Computed values

With r2SCAN meta-GGA, we obtain for Zn$_2$MgS$_3$ (Cmc2$_1$, No. 36) a shear modulus of elasticity of 29 GPa and a Young's modulus E of 76 GPa.

With r2SCAN meta-GGA, we obtain for Zn$_2$Ni$_2$Ge (P$\bar{3}$m1, No. 164) a magnetic moment of 0.00 μB/atom.

With HSE06+D3, we obtain for Au$_2$BeSiTe$_4$ (I$\bar{4}$, No. 82) a magnetic moment of 0.00 μB/atom.

Calculations on zirconium digermanide (Cmcm, No. 63) with r2SCAN meta-GGA yield a ρ(300 K) for 8 nm × 8 nm wire (r2SCAN, SOC-corrected where applicable) of 41.1 μΩ-cm, an electron Drude lifetime τ$_D$ at T = 300 K from r2SCAN, with spin–orbit correction if any of 14.3 fs, a r2SCAN Ziman electron-phonon resistivity at 77 K, SOC-corrected where applicable of 3.52 μΩ-cm, a plasma energy ħω_p calculated with r2SCAN, including any SOC shift of 3.57 eV, a relative increase in electron-phonon resistivity with temperature at 300 K in r²SCAN (spin-orbit correction included, if any) of 0.371 % per K and a resistivity along the most resistive direction divided by that along the least resistive (r²SCAN, any spin-orbit correction included) of 3.80.

With r2SCAN+rVV10, we obtain for Ba2ThSe4 (No. 55) a max. principal κ$_L$ (300 K, BTE, r2SCAN) of 3.30 W/m-K.

Calculations on AgPt$_3$Sc$_4$ (R$\bar{3}$m, No. 166) with r2SCAN meta-GGA yield a shear modulus of elasticity of 36 GPa and a Young's modulus E of 100 GPa.

With r2SCAN meta-GGA, we obtain for RbYTe$_2$O$_6$ (Pnma, No. 62) a calculated density of 4.80 g/cc, an energy above the lowest-energy combination of other phases of -33 meV per atom and an E$_{coh}$ of 4.68 eV atom⁻¹.

Calculations on 1T-ZrS2 (P-3m1) with optB86b-vdW yield a calculated density of 3.83 g/cc and an energy above the lowest-energy combination of other phases of -40 meV per atom. When it is measured, the density is 3.87 g/cm³ (hexagonal).